Q: What does DFT-LDA give for tetragonal AgGa2NaS4 in I-4, #82?
A: The calculated band gap is 1.69 eV.